Simulation summary

Crystal & Case & Functional & Remark & Result \\
\hline
pristine Ag(111) & ordered monolayer of the thiol C11H25NS (R-SH → RS* + ½ H2, R = 11-aminoundecyl) & rev-vdW-DF2 & this kind of calculation missed its lab check; without the metal adatoms that real thiolates bind & packing density with the lowest energy per molecule among 3.97, 4.63 and 5.56 4.63 molecules/nm² \\
pristine Re(0001) & ordered monolayer of the amine C18H39N (R-NH2 → RNH2*, R = octadecyl) & BEEF-vdW on rev-vdW-DF2 geometries & this kind of calculation missed its lab check & packing density with the lowest energy per molecule among 3.81, 4.36 and 5.08 3.81 molecules/nm² \\